DFT results

With RPBE, we obtain for N2 Ta1 V1 (P-6m2, no. 187) (remark: doubtful: it includes the strain energy of another functional's geometry) an E_form of -0.94 eV per atom.
With SevenNet-0 (machine-learned potential), we obtain for Mo1 N2 W1 (Pmm2, no. 25) an E_form of -0.32 eV per atom.